{"formula": "trigonal Zn2TlRbSb2 (11-20)", "sg": "P-3m1", "case": "9.0 Å thin film", "xc": "PBEsol", "E_surf [J m-2]": 0.44}
{"formula": "In2AlN2As", "sg": "Imm2", "case": "Sn substituting for In, 1 in 10", "xc": "PBEsol", "average DOS within approximately ±0.4 eV of the Fermi level [states/eV per atom]": 0.109}
{"formula": "rhombohedral AlPdMgBa (11-20)", "sg": "R3m", "case": "6.7 Å thin film", "xc": "r2SCAN+SOC", "average DOS within approximately ±0.2 eV of the Fermi level [states/eV per atom]": 0.831}
{"formula": "cubic NiRh7", "sg": "Fm-3m", "xc": "PBEsol+DMFT", "highest long-lived on-site d-electron moment in the paramagnetic (PM) phase [μB]": 0.348, "maximum instantaneous local moment of a d shell [μB]": 1.337}